Computed values

1. MgBi4O8 (P-1), F substituting for O (next to 3 Bi), 12.5% F: DFT-r2SCAN cell parameter a 6.364 Å, lattice parameter b 6.317 Å, unit cell dimension c 6.503 Å, average distance from the dopant site to its 3 nearest neighbors 2.474 Å, relative change in mean atomic volume 2.277 %
2. SrNi2Si2N (No. 139): PET-OMat-S (machine-learned potential) (remark: without LO-TO splitting) highest phonon wavenumber at q = 0 (without LO–TO splitting) 939 cm^-1
3. Ti4Ru(10-10) (No. 166), 8.9 Å slab: DFT-PBEsol vacuum work function 3.56 eV
4. Sr2Cu2Zn (No. 12), Au_Cu, 1 out of 14: AM05 DOS within ~0.4 eV of EF 0.541 states/eV per atom
5. WMoS3Se (C2/m), sheet, 3 layers: HSEsol (remark: doubtful) ionization potential (IP) 5.37 eV
6. PtSe2Br2, atomically thin sheet: TASK ionization potential (IP) 6.31 eV
7. Au5Zn2Ga2, (001) thin film, thickness ≈ 10 Å, indices referred to the ordered cell, Cu substituted for the outermost Au: DFT-r2SCAN DOS within ~0.2 eV of EF 0.258 states/eV per atom
8. Cs2AgAuF6 (No. 139): SevenNet-l3i5+D3(BJ) (machine-learned potential) ΔHf -1.86 eV atom⁻¹